First-principles data

MACE-MPA-0 (machine-learned potential) gives orthorhombic NbAu₅ (Cmmm, no. 65) (remark: doubtful: it relaxed to a cell whose proportions differ from the given one's by over 8%) an average volume per atom of 18.1 A^3/atom.
r2SCAN+rVV10 gives trigonal Ta₃VW₂C₃ (P3m1, no. 156) an average volume per atom of 12.8 A^3/atom.
r2SCAN+rVV10 predicts that triclinic Fe₂AsPTe₂ (P1̄, no. 2) has a computed electronic band gap of 0.99 eV.
r2SCAN predicts that monoclinic Ba₂MgIn₃ (Cm, no. 8) has a lattice constant a of 12.29 Å, a b of 5.235 Å, a lattice parameter c of 8.633 Å, a density ρ of 5.385 g/cc, a mean distance to the closest neighbouring atom of 3.210 Å and a conventional-cell β of 134.4 degrees.
SCAN+rVV10 predicts that orthorhombic Rb₂GeAs₂ (Ibam, no. 72) has a hole conductivity effective mass (directional harmonic mean) of 0.962 m_0.
MACE-MPA-0+D3(BJ) (machine-learned potential) predicts that tetragonal InY₂AlN₄ (I4̄, no. 82) has a bulk modulus B of 125 GPa.
r2SCAN predicts that rhombohedral Al₇P₅As₂ (R3m, no. 160) (remark: without LO-TO splitting) has a highest Γ-point phonon frequency of 481 cm⁻¹.
HSE06 predicts that trigonal AlGa₃P₄ (P3m1, no. 156) (under +1.8% shear between [0001] and [11̄00]) has a computed lowest direct bandgap of 2.276 eV, an energy relative to the unstrained structure of 0.924 meV/atom and a τ of 0.804 GPa.
GLLB-SC predicts that trigonal MgCd₂S₃ (P3m1, no. 156) (+3.6% (0001) biaxial strain) has a hole conductivity effective mass (directional harmonic mean) of 0.605 m_0.
RS-DDH+SOC predicts that zircon-type hafnium orthosilicate ([110] axis strained uniaxially by -2%) has a computed electronic band gap of 8.16 eV. In the lab, unstrained HfSiO4 (amorphous) shows a band gap of 6.0 eV.
PET-OMAD-S+D3(BJ) (machine-learned potential) gives tetragonal YInAl₂N₄ (I4̄, no. 82) (+3% (001) biaxial strain) (remark: without LO-TO splitting) a highest Γ-point phonon frequency of 679 cm⁻¹.
HSE06 predicts that tetragonal NaLiMgTe₂ (I4̄m2, no. 119) has a computed lowest direct bandgap of 2.637 eV.